| Crystal | Symmetry | System | Theory | Remark | Result |
|---|---|---|---|---|---|
| La6Ga2NO | I4/mmm | Zr_{La} defect, 1 in every 18 substituted | DFT-r2SCAN | - | density of states within about 0.4 eV of the Fermi level 0.580 states/eV per atom |
| Mg5Zn3O8 | F222 | neutral Mg vacancy (site 1 of 3), 32-atom cell | LAK | doubtful: the moment doesn't fit the electron count, so bands are partly filled on this k-mesh | net spin moment of the cell 1.035 μB; largest spin moment on one atom 0.116 μB |
| LaHS2 | P21/m | (110) surface, 10.1 Å film | DFT-HSE06 | - | computed smallest direct gap 3.400 eV |
| Rh4Ni2In2BC | I4/mmm | - | DFT-HSE06 | - | bulk modulus 217 GPa |
| Sr2Ag2ZrS5 | C2/m | neutral Zr_{Sr} defect, supercell of 30 atoms | GW (G₀W₀@r2SCAN) | - | computed gap between filled and empty levels 0.914 eV |
| Co2NiAl | R3m | (11-20) surface, 5.1 Å slab | DFT-PBEsol | - | density of states within about 0.2 eV of the Fermi level 1.078 states/eV per atom; spin polarisation near the Fermi level -62.72 %; largest spin moment on one atom 1.864 μB |
| Sr2AlNbO6 | Fm-3m | Se substituting for Nb, 1 in 4 | DFT-HSE06 | doubtful | computed widest gap near the Fermi level 1.481 eV |
| ordered InP0.25As0.5Sb0.25 | P-42m | neutral As_{Sb} defect, vs. pure elements, 32 atoms/cell | DFT-r2SCAN | - | defect formation energy -0.49 eV |
| AgAu3C4N4S4 | P1 | - | DFT-PBEsol | - | energy of formation 0.30 eV per atom |
| InTaO4 | C2/m | - | DFT-HSE06 | - | computed widest gap near the Fermi level 5.186 eV; computed gap between filled and empty levels 5.186 eV |
| ordered Sb2SSe0.5Te1.5 | Cm | - | sX-LDA | - | mean electron mass 0.99 electron masses |
| MoOBr4 | I4 | Cl_{O} defect, 1 in every 5 substituted | MS1 | - | net spin moment of the cell 1 μB; largest spin moment on one atom 0.484 μB |
| HfZrN | P3m1 | (11-20) surface, 8.1 Å film | DFT-HSE06 | - | work function 2.98 eV |
| NiAs-type NbS | P63/mmc | (10-10) surface, 8.5 Å film | DFT-HSE06 | - | density of states within about 0.2 eV of the Fermi level 0.390 states/eV per atom |
| Cu2HgBr3I | P1 | Se substituting for I, 1 in 5 | DFT-PBEsol | doubtful | net spin moment of the cell 0.309 μB; largest spin moment on one atom 0.054 μB |
| ZnBi2MnO6 | R3 | - | GAM | - | largest spin moment on one atom 2.982 μB |
| LaPtSiGe | Amm2 | - | r2SCAN+SOC | - | density of states within about 0.4 eV of the Fermi level 0.340 states/eV per atom; energy of mixing from LaPtGe2 and LaPtSi2 in the Cmcm structure 9.363 meV/atom |
| FeCo2Ga | Fm-3m | (110) surface, 8.0 Å film | DFT-r2SCAN | - | net moment 1.44 μB per atom |
| SrPSe3 | P2_1/c | (110) surface, 9.2 Å slab | DFT-PBEsol | - | electron affinity 4.72 eV |
| LaNiCu2 | P-1 | (001) surface, 12.0 Å slab | HSEsol | doubtful: it includes the strain energy of another functional's geometry | surface energy 1.29 J/m² |
| CuAg3Nb4O12 | P1 | - | DFT-HSE06 | - | computed band gap 1.96 eV |
| Cu8Li5Zn | C2/m | - | DFT-r2SCAN | - | energy of formation -0.02 eV per atom |
| Hf2TaAu | P4/mmm | neutral Au_{Ta} defect, vs. pure elements, 32 atoms/cell | PET-OMAD-S (machine-learned potential) | doubtful: it relaxed to a cell whose proportions differ from the given one's by over 8% | defect formation energy -0.59 eV |
| ordered PtSe1.5Te0.5 | Pm | neutral V_{Se} defect (site 3 of 3), supercell of 24 atoms | DFT (LDA) | - | density of states within about 0.4 eV of the Fermi level 0.366 states/eV per atom |